Computed values

CH3C(C)C(C)CH adsorbed on Ru(10-11)
functional: RPBE//rev-vdW-DF2
remark: the same calculation in rev-vdW-DF2 missed its lab check
formation energy with CH4(g) and H2(g) as reference states: 7.22 eV

Si4O5N2 with an amorphous structure, reaction Si-N + NH3 → Si-NH2 + H-N of one molecule with one Si-N bond, single representative site, d(Si–N) = 1.71 Å, attacked Si coordination: 1 O + 3 N, leaving N coordination: 3 Si, ∠Si–N–Si = 113° and 119° to the breaking bond
functional: r²SCAN+rVV10
remark: barely checked against measurements; a learned potential made the glass; probably about 0.2 eV too low, to judge by coupled cluster on molecules; the attacked bond doesn't fully break
ΔE‡ (relative to the separated gas molecule and glass): 2.01 eV

CH3CH(CH3)OH/Ir(111)
functional: detailed balance with unit sticking on rev-vdW-DF2
remark: this method missed its lab check on binding energies
log10 of the thermal desorption rate constant k_des in s⁻¹ at 200 °C: 8.1
log10 of the thermal desorption rate constant k_des in s⁻¹ at 300 °C: 9.6
log10 of the thermal desorption rate constant k_des in s⁻¹ at 400 °C: 10.5

dicobalt hexacarbonyl tert-butylacetylene adsorbed on W(110), with half a layer of O in threefold hollows (2×1), molecular adsorption, coverage 0.59 nm⁻²
functional: r²SCAN+rVV10
remark: a bond of the surface opens
minimum Co-W distance between adsorbate Co and surface W: 2.65 angstrom
minimum C-W distance between adsorbate C and surface W: 2.11 angstrom
minimum O-W distance between adsorbate O and surface W: 2.15 angstrom
largest Δd(C-O) on adsorption: 0.126 angstrom
largest Δd(Co-C) on adsorption: 0.094 angstrom
largest change in Co-Co bond length on adsorption: 0.072 angstrom

Ruddlesden-Popper Sr3Ti2O7, (001) film at -2% biaxial strain, space group Ccce
functional: DD-PBE0 on r²SCAN+rVV10 geometries
remark: not checked against measurements
computed band gap Eg: 3.8 eV

Si-I, N-vacancy complex (N_Si–V_Si), charge 0, spin 1/2, about Cs symmetry, nucleus: Si with 4 Si at 2.36 Å, 5.92 Å from the atom with the most spin, mean of 2 alike
functional: PBEsol on HSE06 geometries
remark: the isotropic part lacks core polarization
isotropic HFCC of ²⁹Si: -13.0 MHz
anisotropic HF interaction constant b for ²⁹Si (defined by A∥ = a + 2b): -2.02 MHz

BH3* → BH2* + H* on Co(0001)
functional: rev-vdW-DF2
remark: not checked against measurements
reaction energy for separately adsorbed reactants and products: 0.05 eV

beta-Si3N4 in P63/m, interstitial Ti, net spin 2 μB at charge 0 and 1 μB at charge -1, in a metastable form at charge 0
functional: HISS
remark: one charge is never the lowest (negative U); such values missed their lab check
Eem^vert (e⁻ capture, initial q = 0): 1.38 eV
vertical optical ionization energy, electron to the conduction band, initial charge state -1: 3.21 eV
vertical optical emission energy, defect to valence band, charge -1 before capture: 3.42 eV
vertical hole photoionization energy of the defect in charge state 0: 5.25 eV

gaseous SnCl(NH2)3⁺, doublet, cation of: triamidochlorotin
functional: ωB97X-D3(BJ)
lowest spin population (Hirshfeld) on an individual amido ligand: 0.00
highest sum of Hirshfeld atomic spin populations over one amido ligand: 0.95

strontium-doped HfO2, monoclinic P21/c polymorph, 3.12% cation-site substitution, 1.56% of O sites vacant as compensation, in-plane lattice fixed to the polar phase's (111) plane at +2% biaxial strain, most stable orientation of this phase, one Hf31SrO63 special quasirandom structure
functional: DFT (r2SCAN)
remark: not checked against measurements
smallest pseudocubic lattice constant: 4.960 angstrom
intermediate-length cell edge in the pseudocubic setting: 5.136 angstrom
long-axis lattice parameter of the pseudocubic cell: 5.318 angstrom

amorphous In-Ga-Zn oxide (In:Ga:Zn = 1:4:1), O vacancy (charge +1)
functional: HSE06 on r²SCAN geometries
remark: not checked against measurements; a learned potential made the glass; such forms are almost never the stable ones; some sites may ionize in a larger cell
mean overall electron spin resonance rms line width due to In, Ga and H hyperfine structure across 29 sites: 171.4 mT
square root of the second central moment of the full In, Ga and H EPR hyperfine pattern, minimum over 29 sites: 36.6 mT
second-moment width √M2 of the whole EPR spectrum from In, Ga and H hyperfine couplings (highest of 29 sites): 887.9 mT
1σ variation in the total rms hyperfine broadening of the ESR spectrum by In, Ga and H nuclei over 29 sites: 202.7 mT

clean Co(0001) vs. amorphous SiO2 with 4.1 OH/nm², initial uptake of HfCl4 with no inhibitor, precursor supplied at 10 Pa
functional: transition-state theory on r²SCAN+rVV10 (no better than guessing on published processes)
remark: this method missed its lab check on sticking probabilities; first steps on ideal surfaces, not a film's selectivity; one patch of a glass that a learned potential made; the slab has a lower form; this approach missed its lab check on selectivity; uptake on Co(0001) may be too high
lg of the substrate-to-substrate uptake rate ratio, Co(0001) divided by SiO2, T = 150 °C: 0.0
lg of the substrate-to-substrate uptake rate ratio, Co(0001) divided by SiO2, T = 250 °C: 0.0
lg of the substrate-to-substrate uptake rate ratio, Co(0001) divided by SiO2, T = 350 °C: 0.0

HfSiO4 in No. 141, N dopant on an O site (N_O), charge +2, spin 1/2, about C1 symmetry, nucleus: O with 1 N at 1.41 Å, 1 Si at 1.77 Å and 2 Hf at 2.46 to 2.49 Å, 1.41 Å from the atom with the most spin
functional: hybrid DFT (HSE06)
remark: a lower, rearranged state exists
p contribution to the site's PAW-sphere spin magnetisation: 0.044 electrons

amorphous SiO2 with 4.1 OH per nm², reaction C2H5O* + H* → EtOH at a full inhibitor layer of ethanol (bound by EtOH + OH* → C2H5O* + H2O; 3.4 per nm²), 1.45 nm² cell
functional: transition-state theory on HSE06-D3(BJ)//r²SCAN+rVV10
remark: r2SCAN+rVV10 missed its lab check on layers' densities and losses; a lower path may exist; one patch of a glass that a learned potential made; the products lie above the transition state; the slab has a lower form
Ea(forward, 250 °C) in the Arrhenius rate law: 1.56 eV
log10 of the forward rate constant in s⁻¹ at 250 °C: -2.4

Al,Sc-codoped t-Hf0.5Zr0.5O2 (P42/nmc) with 3.12% Al and 3.12% Sc on the cation sublattice and 1.56% of O sites vacant for charge compensation, fully relaxed, single Hf15Zr15AlScO63 SQS
functional: r²SCAN+rVV10
remark: the tetragonal cell is distorted, and is tetragonal only on average
Q_Bader(Al), mean: 2.59 e
Q_Bader(Hf), mean: 2.73 e
Q_Bader(Zr), mean: 2.69 e
Q_Bader(Sc), mean: 2.13 e
Q_Bader(O), mean: -1.37 e

amorphous InGaZnO4 of low density (5.24 g/cm³), In atom (with a share of the trapped electrons; neighbours O at 2.08, 2.30, 2.40 and 2.42 Å; nearest metal Zn at 2.78 Å; 4.0 Å from the defect) at interstitial H (charge -1; as a hydroxyl; nearest metals Ga at 2.4 Å, Zn at 2.5 Å, Ga at 2.6 Å, Zn at 2.6 Å and Zn at 3.0 Å)
functional: HSE06 on r²SCAN geometries
remark: such values missed their lab check, which had only other elements; a learned potential made the glass; metals trap two of the electrons, and in HSE06 such forms are almost never as stable as charge +1; includes a lasting rearrangement of the glass
¹¹⁵In NMR quadrupolar coupling parameter C_Q: -481 MHz
quadrupolar asymmetry parameter ηQ: 0.47